DFT results

LiAlSi (space group F-43m) was studied in HSE, where its HSE06 lattice thermal conductivity in the a direction at 300 K from the phonon BTE equals 19.84 W/m-K, its b-axis lattice thermal conductivity at 300 K (HSE06, phonon BTE) equals 19.84 W/m-K, its c-axis κl at T = 300 K obtained by solving the BTE at the HSE06 level equals 19.84 W/m-K, its mean free path above which phonons carry half of the heat at 300 K (Boltzmann transport, HSE06) equals 37.3 nm, its isotropic average of κl at 300 K in the absence of isotopic disorder (HSE06 Boltzmann transport calculation) equals 20.36 W/m-K and its HSE06 four-phonon scattering fraction for heat-carrying modes at 300 K equals 5.07 %.